Computed values

SnSi5C6 [P3m1]; PW91; theoretical smallest valence-to-conduction band gap at the same k-point: 2.396 eV